Computed values

[rev-vdW-DF2] clean AlN(10-10), band of the antisymmetric N-C stretch of CH3 bonded to N (mixed with the rock of CH3 bonded to N; the 2nd highest in wavenumber of 3 such; one mode per cell) at the reacting site after the step Hf(NMe2)4 → Hf(NMe2)3* + NMe2*, A_cell = 0.9 nm² (remark: not checked against measurements; the product may have lower forms): infrared intensity (per cell, field normal to the surface) = 0.3 km/mol
[DFT-PBEsol] α-cristobalite SiO2(101) with a single-silanol density of 4.9 nm⁻², band of the rock of CH3 bonded to Si (the highest in wavenumber of 3 such; 3 modes per cell) at the reacting site before the step O-SiMe3* + MoO2Cl2 → O-MoO2Cl* + SiMe3Cl (earlier: SiMe3(NMe2) binds at O-H and loses NMe2 as HNMe2), A_cell = 1.6 nm² (remark: not checked against measurements): infrared intensity (per cell, field normal to the surface) = 40 km/mol
[DFT-PBEsol] hydroxylated monoclinic HfO2(-111), with 2.3 terminal OH and 2.3 bridging OH per nm², band of the bend of OH bonded to two Hf (mixed with the skeletal bend at Mo bonded to five F and two O; symmetric Mo-F stretch of F bonded to Hf and Mo; the lower in wavenumber of 2 such; one mode per cell) at the reacting site before the step O-MoF5* + H2O → O-MoF4(OH)* + HF (earlier: MoF6 binds at O-H and loses F as HF), 1.3 nm² cell (remark: not checked against measurements; other bonds also changed, which the equation doesn't show; less sure, as it couples to atoms that were held): infrared intensity (per cell, field normal to the surface) = 2.0 km/mol
[DFT-PBEsol] Si(001)-2×1 with all other surface sites capped by H, band of the symmetric Si-H stretch of SiH3 bonded to Si (one mode per cell) at the reacting site after the step SiH3CH3(g) → SiH3* + CH3* (at the two atoms of one dimer (bare Si and bare Si)), A_cell = 2.4 nm² (remark: not checked against measurements; the product may have lower forms; rough, from few k-points): infrared intensity (per cell, summed over both in-plane directions) = 11 km/mol
[DFT-PBEsol] Ru(0001) with no preadsorbed species, band of the up-and-down vibration of H bonded to three Ru (2 modes per cell) at the reacting site after the step H2 → H* + H* (H2 dissociates at a bond to H), A_cell = 1.0 nm² (remark: not checked against measurements; the product may have lower forms): infrared intensity (per cell, field normal to the surface) = 0.2 km/mol
[DFT-PBEsol] amorphous InGaZnO4 with 6.9 OH per nm², band of the torsion of OH bonded to Ga (one mode per cell) at the reacting site before the step O-H* + AlMe3 → O-AlMe2* + CH4, 1.2 nm² cell (remark: not checked against measurements; one small patch, and a learned potential made the glass; rough, from few k-points): infrared intensity (per cell, summed over both in-plane directions) = 130 km/mol
[DFT-PBEsol] (0001)-oriented β-Si3N4 with 6.0 NH2 and 6.0 NH surface species per nm², band of the rock of CH3 bonded to N (the 3rd highest in wavenumber of 3 such; 4 modes per cell) at the reacting site before the step N-Hf(NH2)(NMe2)2* + NH3 → N-Hf(NH2)2(NMe2)* + HNMe2 (earlier: Hf(NMe2)4 binds at N-H and loses NMe2 as HNMe2, then NH3 replaces the grafted group's NMe2 with NH2, releasing HNMe2), A_cell = 1.5 nm² (remark: not checked against measurements; rough, from few k-points): infrared intensity (per cell, summed over both in-plane directions) = 1.7 km/mol
[r2SCAN+rVV10] (0001)-oriented α-Al2O3 with a hydroxylated surface (15.3 bridging OH sites/nm²), band of the bend of OH bonded to two Al (the highest in wavenumber of 4 such; one mode per cell) at the reacting site after the step O-H* + Si(nPr)Cl3 → O-Si(nPr)Cl2* + HCl, A_cell = 1.4 nm² (remark: not checked against measurements; the product may have lower forms): infrared intensity (per cell, field normal to the surface) = 2.1 km/mol